second intermediate in the aqueous cleavage of the Si-N bond of Si(NH2)2F-NHSiH3 (a cluster model of silicon nitride) by HF with HCl, 3 further explicit waters, etchant at 1 mol/L, its parts already together, associative path; at this point: adduct / ωB97M-V/SMD//B3LYP-D4 / Wiberg bond index of the Si–N bond to the leaving group 0.55 / intrinsic atomic orbital (IAO) charge on the Si center 1.88 e / IAO partial charge of the leaving nitrogen atom -0.98 e
low-density a-InGaZnO4 model with ρ = 4.75 g·cm⁻³, O atom (bonded to 1 In and 2 Ga; 3.91 Å from the defect) at interstitial H (charge -1; as a hydroxyl; nearest metals Zn at 2.5 Å, In at 2.6 Å, Zn at 2.6 Å, In at 3.0 Å and Zn at 3.0 Å) / r2SCAN meta-GGA (remark: such values missed their lab check; a learned potential made the glass; it may ionize in a larger cell; metals trap two of the electrons, and in HSE06 such forms are almost never as stable as charge +1) / ¹⁷O NMR quadrupolar coupling parameter C_Q 5.30 MHz / EFG asymmetry parameter η 0.25
NiSi (Pnma), interstitial F, another low site, F takes a site of Si and pushes that atom out, F next to 1 Si and 2 Ni, host Si displaced off the lattice sites, 0.64 Å from the nearest ideal Si site / r2SCAN meta-GGA / nearest F–Si separation 1.68 Å / nearest F–Ni separation 2.04 Å
hexafluoroacetylacetone (enol) adsorbed on bare rutile SnO2(110), coverage 0.78 per nm², reacted: split into C5HO2F6 (on Sn) and H (on O), 1 O-H bond opened / RPBE-D3//r2SCAN+rVV10 (remark: not checked against measurements; depends on the slab's thickness; other products may be lower) / reactive adsorption energy relative to the gas-phase molecule (negative = exothermic) -2.15 eV
pair of neutral Li and Cs atoms in vacuum, lowest electronic state found, unrestricted calculation / scalar-relativistic PBE0 (remark: unlike r2SCAN's) / net unpaired electron count at an internuclear distance of 0.4 Å 0.00 / net unpaired electron count at an internuclear distance of 1.1 Å 0.00 / net unpaired electron count at an internuclear distance of 1.2 Å 0.00 / net unpaired electron count at an internuclear distance of 1.3 Å 0.00 / net unpaired electron count at an internuclear distance of 1.4 Å 0.00 / net unpaired electron count at an internuclear distance of 1.5 Å 0.00
non-crystalline SiCN hydrogenated to 39 at.% H (cell formula Si36N22C28H54), reaction Si-CH3 + H2S → Si-SH + CH4 of one molecule with one Si-CH3 bond, single site chosen for a low-energy transition state: bond length 1.87 Å, Si under attack with 1 N and 3 C neighbors, departing C with 3 H and 1 Si neighbors and angles to the bond of 111°, 111° and 112° / rev-vdW-DF2 on r2SCAN+rVV10 geometries (remark: not checked against measurements; the glass is a bond-switching model) / insertion energy of the intact molecule from the gas phase to a site beside the bond in the empty glass -0.28 eV
glassy SiO2, one HF molecule, guest at the saddle point in one glass model's migration bottleneck, inside a ring with 10 Si and 10 O members, centred 2.34 Å from the nearest atom before gas insertion, tightest contact H to O 1.68 Å / r2SCAN+rVV10 (remark: a learned potential made the glass) / net charge of the molecule from Bader analysis -0.05 e / bond distance within the molecule 0.947 Å / displacement of the most displaced atom of the amorphous host 0.39 Å / strain energy E_strain of the host glass 0.18 eV
O_i in a-In-Ga-Zn-O (In:Ga:Zn = 3:2:1), at a site where it rests at charge 0 as a peroxide ion, with O bonded to In at 2.13 Å, and O bonded to In at 2.26 Å, In at 2.36 Å, In at 2.37 Å / r2SCAN meta-GGA (remark: a learned potential made the glass; not checked against measurements, and a related check on crystals missed; one site in one model) / (0/−2) thermodynamic transition level above the valence band edge 0.86 eV
the gas-phase reaction Si2H6 → SiH(SiH3) + H2 / ωB97M-V//PBE0-D3(BJ) / ΔrH(298 K) 231.3 kJ mol⁻¹ / G(products) − G(reactants) at 298 K and 1 bar 189 kJ mol⁻¹ / G(products) − G(reactants) at 500 K and 1 bar 160 kJ mol⁻¹ / G(products) − G(reactants) at 700 K and 1 bar 131 kJ mol⁻¹
amorphous multicomponent oxide with In, Ga and Zn cations in a mole ratio of 5:1:3, Zn atom (bonded to 4 O; 3.20 Å from the defect) at an O vacancy (charge +2; the missing O was bonded to 3 In and 1 Zn; nearest metals Zn at 2.1 Å, In at 2.5 Å, In at 2.8 Å, In at 2.9 Å and Zn at 3.2 Å) / r2SCAN meta-GGA (remark: not checked against measurements; a learned potential made the glass; includes a lasting rearrangement of the glass; without the cell's charged background, about 0.2 eV higher per unit of positive charge; with the core hole its sign may differ) / initial-state Zn 1s core-level binding energy shift relative to the Zn average in the defect-free film -0.14 eV / Zn 1s binding energy shift without final-state effects, relative to the same atom in the absence of the defect -0.01 eV
originally pristine β-phase Si3N4(10-10) surface that has adsorbed 6.8 HCl per square nanometer, removal of one surface atom as NH3(g), in-plane supercell area: 1.32 nm2 / HSE06//r2SCAN+rVV10 (remark: not checked against measurements; a rebuilt layer, which a real surface needn't reach; an upper bound) / E_rem, lowest value among the sites found, any ligands sourced from the surface 5.47 eV
diamond cubic Si (Fd-3m), C on Si's site next to Sb on Si's site, charge 0, spin 1/2, about C3v symmetry, nucleus: Sb with 3 Si at 2.57 to 2.58 Å and 1 C at 2.58 Å, part of the defect, 2.58 Å from the atom with the most spin / HSE06 hybrid DFT / ¹²¹Sb quadrupolar coupling constant CQ -102 MHz / EFG asymmetry parameter η 0.00 / integrated spin magnetization in the atom's Voronoi volume 0.141 electrons / l = 0 projected spin population in the atom's PAW sphere 0.065 electrons / Np↑ − Np↓ in the atom's PAW sphere 0.032 electrons / d-orbital spin population in the atom's PAW sphere 0.006 electrons
bare Mo(110) surface, reaction MoCl5 → MoCl5* (between the inhibitors) at a full inhibitor layer of 1-octanethiol (bound by OctSH → C8H17S* + ½ H2; 5.9 per nm²), less one molecule per cell,, surface cell area 1.54 nm², p = 10 Pa / transition-state theory on r2SCAN+rVV10 (remark: not checked against measurements; each molecule is taken to wait as the bound ion; from a constrained structure, not a true saddle; the adsorbed precursor is ionized, so this holds only at about one per cell; the inhibitors move aside, over an unknown barrier; the reference layer relaxed to a lower form; the top may be a constrained point on the way into the layer; with estimated vibrations) / log₁₀ of the net reaction rate per surface site (s⁻¹) at 250 °C, side reactions ignored 1.8 / log₁₀ of the net reaction rate per surface site (s⁻¹) at 400 °C, side reactions ignored 2.0 / log₁₀ of the net reaction rate per surface site (s⁻¹) at 550 °C, side reactions ignored 1.5
AlHCl2* on Al-terminated Al3Ta(110) / r2SCAN+rVV10//rev-vdW-DF2 (remark: the same calculation in rev-vdW-DF2 missed its lab check) / adsorption energy E_ads (negative = bound) -2.39 eV / reaction energy of formation from solid aluminum, gaseous HCl and gaseous H2 -4.07 eV
ScAl3 (Pm-3m), missing Al atom / PBEsol + defect scattering theory (remark: not checked against measurements) / dilute-limit defect resistivity per at.% 10.9 μΩ cm per at.%
amorphous HfO2 film surface with an areal OH density of 6.7/nm², reaction MoO2Cl2 → MoO2Cl* + Cl* at a full inhibitor layer of butanethiol (bound by BuSH + OH* → C4H9S* + H2O; 3.3 per nm²), surface cell area 1.19 nm², p = 10 Pa / transition-state theory on optB88-vdW//r2SCAN+rVV10 (remark: not checked against measurements; from a constrained structure, not a true saddle; one patch of a glass that a learned potential made; with estimated vibrations) / base-10 logarithm of the unimolecular rate constant from the adsorbed state in s⁻¹ at 400 °C 8.5
an intermediate of the gas-phase protolysis Ti(N(CH3)2)3Cp + HCl → Ti(N(CH3)2)2CpCl + HN(CH3)2, singlet, whose only reacting bonds are the old Ti-N and the new H-N, off the path / ωB97M-V//ωB97X-D3(BJ) (remark: not checked against measurements) / relative enthalpy ΔH at 298 K (isolated reactants taken as zero) -83.5 kJ mol⁻¹
wurtzite AlN (P63mc), Mn on Al's site, charge -1, 5 unpaired electrons, no free-carrier scattering, 1e20 defects/cm³, 300 K, relaxation-time approximation / PBEsol (partly with r2SCAN force constants) + T-matrix and Boltzmann transport (remark: the same calculation in r2SCAN missed its lab check on dopants that give free carriers; the defect's scattering is probably a little low; leaves out scattering by the defect's spin or reorientation) / upper cutoff frequency for 50% of the cumulative phonon thermal conductivity 3.2 THz / mean free path below which phonons carry 50% of the heat 420 nm
hydroxyl-covered (0001) face of alpha-Al2O3 bearing 15.3 bridged OH groups per square nanometre, Al atom (in C2H5Al; bonded to C, and to 3 O of the surface) of the adsorbed product of the step O-H* + O-AlEt2* → (O)2AlEt* + C2H6 (earlier: AlEt3 monomer binds at O-H and loses Et as C2H6), adsorbate coverage of 0.73 per nm² / r2SCAN ΔSCF on r2SCAN+rVV10 geometries (remark: its lab check passed, but had no case like this; the product may have lower forms) / Al 2p3/2 CLS relative to the substrate component -0.22 eV / ΔBE_initial(Al 2p3/2) vs. substrate peak -0.49 eV / final-state contribution to the Al 2p3/2 core-level shift relative to the substrate peak 0.27 eV
non-crystalline Ga2O3, O atom (bonded to 3 Ga; 3.50 Å from the defect) at an O vacancy holding two H (charge 0; as two H on metals; the missing O was bonded to 4 Ga; nearest metals Ga at 1.8 Å, Ga at 2.1 Å, Ga at 2.2 Å, Ga at 2.3 Å and Ga at 3.2 Å) / r2SCAN meta-GGA (remark: not checked against measurements; a learned potential made the glass; with the core hole its sign may differ) / initial-state O 1s core-level binding energy shift relative to the O average in the defect-free film -0.01 eV / O 1s binding energy shift without final-state effects, relative to the same atom in the absence of the defect 0.08 eV
Ge,Ti-codoped polar orthorhombic ZrO2 (Pca2₁) with 3.12% Ge and 3.12% Ti on the cation sites, fully relaxed, single Zr30GeTiO64 SQS / r2SCAN+rVV10 / average clamped static dielectric constant 27.5 / static relative permittivity εr along the long axis a at constant strain 21.7 / low-frequency dielectric constant along [010], clamped cell 29.9 / ε33^S (static, polar axis c) 30.8
the gas-phase reaction AlMe2(tBu) → AlMe2 + tBu / ωB97M-V//PBE0-D3(BJ) (remark: not checked against measurements) / BDE_298 297.8 kJ mol⁻¹ / G(products) − G(reactants) at 298 K and 1 bar 246 kJ mol⁻¹ / G(products) − G(reactants) at 500 K and 1 bar 210 kJ mol⁻¹ / G(products) − G(reactants) at 700 K and 1 bar 174 kJ mol⁻¹
m-ZrO2, Ru-for-Zr substitution / DD-RSH-CAM / zero-phonon line energy E_ZPL for capture of a hole by the defect with charge -1 3.25 eV / Franck-Condon shift dFC for capture of a hole by a center of charge -1 0.92 eV / mean phonon energy Eph for capture of a hole by the -1 charge state 73 meV / lower limit of the Huang-Rhys parameter for hole capture at q = -1 12.5 / classical hole capture barrier from the configuration coordinate diagram (initial charge -1) 1.47 eV / luminescence band maximum for radiative capture of a hole by the defect with charge -1 2.33 eV
first transition state in the aqueous cleavage of the Si-O bond of Si(OSiH3)3-OH (a cluster model of SiO2) by HF with HCl, 3 further explicit waters, etchant at 1 mol/L, its parts already together, associative path; at this point: Si-F forms and H transfer / B3LYP-D4/C-PCM / length of the Si–O bond to the leaving group 1.671 Å / imaginary frequency magnitude 171 cm-1 / length of the forming Si–F bond 2.087 Å / forming bond–leaving group bond angle 81 °
missing oxygen atom in amorphous Ga-Zn oxide with an Ga-to-Zn atomic ratio of 2:1, 168-atom supercell, sample 8, EF at the CBM, referenced to ½O2 / r2SCAN meta-GGA (remark: a learned potential made the glass; not checked against measurements; corrected for the glass's own relaxation) / E_form,min + E_mig (long-range), charge +2 4.66 eV
gaseous BF3(NCMe), NCMe: acetonitrile / PBE0-D3(BJ) / coordination bond length B-F, central atom to ligand 1.353 Å / coordination bond length B-N, central atom to ligand 1.757 Å / IAO partial charge of the central B atom 0.92 e / QTAIM charge on the central B 2.47 e
zincblende GaP (F-43m), defect pair of a missing P atom and a missing Ga atom, charge +2, spin 1, about Cs symmetry, nucleus: Ga with 4 P at 2.35 to 2.37 Å, 4.43 Å from the atom with the most spin, mean of 2 alike / DD-PBE0 on HSE06 geometries (remark: the isotropic part lacks core polarization) / isotropic hyperfine parameter a(⁶⁹Ga) -17.6 MHz / Ga-69 dipolar hyperfine constant A_dip (A∥ = A_iso + 2A_dip) 0.92 MHz
gas-phase dissociative electron attachment e⁻ + nOctSH → CH2CH2CH2CH2CH2CH2SH⁻ (rearranged) + C2H5, parent molecule: 1-octanethiol / r2SCAN-D4//ωB97X-D3(BJ) (remark: not checked against measurements) / thermochemical threshold at 0 K 0.95 eV
an adlayer of NH3 on Al/Rh-terminated RhAl(110), 1.01 nm² cell / r2SCAN+rVV10//rev-vdW-DF2 (remark: not checked against measurements; at best metastable in rev-vdW-DF2) / average adsorption energy per adsorbate at a coverage of 5.9 nm⁻² (negative if bound) -0.58 eV
one Ru atom on freestanding single-layer h-BN with an isolated N monovacancy, saddle-point geometry for through-sheet diffusion / r2SCAN+rVV10 / signed height from the midplane of the layer, positive above 0.05 Å / atoms-in-molecules (AIM) charge on Ru -1.12 e / site-projected moment of Ru (Hirshfeld scheme) 0.74 μ_B / N↑ − N↓ 1 μ_B / closest Ru–B distance 1.82 Å / structural deformation energy of the sheet 4.18 eV
dissociative electron ionisation of isolated Y(OH) (products: Y, OH⁺, 2 e⁻) / B2GP-PLYP-D3(BJ)//ωB97X-D3(BJ) (remark: not checked against measurements; an atom's spin-orbit lowering may be too small) / thermochemical threshold at 0 K 18.60 eV
GaN (P63mc), interstitial Ni at the threading mixed (a+c) dislocation, Burgers vector 1/3⟨11-23⟩, line along [0001], glide plane (1-100), lowest core structure found, one defect per 10.4 Å of line / r2SCAN meta-GGA / shortest interatomic distance from Ni in the bulk crystal (charge state +1) 1.84 Å / Löwdin charge of Ni in the bulk, charge state +1 0.88 e / Hirshfeld magnetic moment of Ni in the bulk in charge state +1 0.73 μ_B